With optB88-vdW//r2SCAN+rVV10, we obtain for BCl3 adsorbed on non-crystalline HfO2 with 6.7 surface OH groups per square nanometer (A = 1.19 nm² per cell) (remark: not checked against measurements; includes a surface proton's move; one patch of a glass that a learned potential made) an energy of molecular adsorption, with negative values meaning bound of -2.09 eV.

With rev-vdW-DF2//r2SCAN+rVV10, we obtain for (cyclopentadienyl)tris(dimethylamido)hafnium adsorbed on non-crystalline Ta2O5 with 4.7 surface OH groups per square nanometer (A = 1.27 nm² per cell) (remark: not checked against measurements; one patch of a glass that a learned potential made; the slab has a lower form) an energy of molecular adsorption, with negative values meaning bound of -1.69 eV.

Calculations on isopropoxodimethylaluminium adsorbed on a full inhibitor layer of (dimethylamino)trimethylsilane (bound by SiMe3(NMe2) + H* → SiC3H9* + C2H7N; 2.7 per nm²) on non-crystalline Al2O3 with 7.2 surface OH groups per square nanometer (A = 1.11 nm² per cell) with rev-vdW-DF2//r2SCAN+rVV10 (remark: not checked against measurements; one patch of a glass that a learned potential made; the slab has a lower form) yield an energy of molecular adsorption, with negative values meaning bound of -1.03 eV.

Calculations on (cyclopentadienyl)tris(dimethylamido)hafnium adsorbed on a full inhibitor layer of butylamine (bound by BuNH2 → C4H10N* + ½ H2; 2.5 per nm²) on bare (0001) face of ruthenium (A = 1.57 nm² per cell) with optB88-vdW//r2SCAN+rVV10 (remark: not checked against measurements) yield an energy of molecular adsorption, with negative values meaning bound of -1.09 eV.

Calculations on MoO2Cl2 adsorbed on a full inhibitor layer of benzenethiol (bound by PhSH → C6H5S* + ½ H2; 2.8 per nm²) on bare TiN(100) slab (A = 1.78 nm² per cell) with rev-vdW-DF2//r2SCAN+rVV10 (remark: not checked against measurements) yield an energy of molecular adsorption, with negative values meaning bound of -1.07 eV.

Calculations on tricarbonyl(trimethylenemethane)ruthenium adsorbed on a full inhibitor layer of butyl(dimethylamino)dimethylsilane (bound by SiMe2(nBu)(NMe2) + H* → SiC6H15* + C2H7N; 2.1 per nm²) on non-crystalline SiO2 with 4.1 surface OH groups per square nanometer (A = 1.45 nm² per cell) with r2SCAN+rVV10 (remark: not checked against measurements; one patch of a glass that a learned potential made; the slab has a lower form) yield an energy of molecular adsorption, with negative values meaning bound of -0.42 eV.

Calculations on MoCl5 adsorbed on a full inhibitor layer of 3-hexyne (bound by hexyne → C6H9* + ½ H2; 3.4 per nm²), less one molecule per cell, on bare W(110) (1.48 nm² cell) with optB88-vdW//r2SCAN+rVV10 (remark: not checked against measurements) yield an energy of molecular adsorption, with negative values meaning bound of -4.21 eV.

Calculations on HfCl4 adsorbed on a full inhibitor layer of acetylacetone (enol) (bound by Hacac + OH* → C5H7O2* + H2O; 2.0 per nm²) on non-crystalline TiO2 with 4.1 surface OH groups per square nanometer (A = 1.46 nm² per cell) with ωB97M-V//r2SCAN+rVV10 (remark: not checked against measurements; one patch of a glass that a learned potential made) yield an energy of molecular adsorption, with negative values meaning bound of -2.11 eV.

Calculations on (dimethylamino)trimethylsilane adsorbed on β-Si3N4(0001) with 6.0 Cl and 6.0 NH per nm² (1.50 nm² cell) with r2SCAN+rVV10 (remark: not checked against measurements) yield an energy of molecular adsorption, with negative values meaning bound of -0.41 eV.

With rev-vdW-DF2//r2SCAN+rVV10, we obtain for H2 adsorbed on a full inhibitor layer of ethanethiol (bound by EtSH → C2H5S* + ½ H2; 6.1 per nm²) on bare (111) face of copper (A = 1.48 nm² per cell) (remark: r2SCAN+rVV10 missed its lab check on layers' densities and losses) an energy of molecular adsorption, with negative values meaning bound of -0.04 eV.

Calculations on TaCl5 adsorbed on a full inhibitor layer of butanethiol (bound by BuSH → C4H9S* + ½ H2; 5.9 per nm²) on bare (110) face of molybdenum (A = 1.54 nm² per cell) with rev-vdW-DF2//r2SCAN+rVV10 (remark: not checked against measurements) yield an energy of molecular adsorption, with negative values meaning bound of -0.64 eV.

Calculations on methylsilane adsorbed on Cl/Si(100)-(2×1) at one Cl per dimer atom (A = 1.18 nm² per cell) with HSE06-D3(BJ)//r2SCAN+rVV10 (remark: not checked against measurements) yield an energy of molecular adsorption, with negative values meaning bound of -0.23 eV.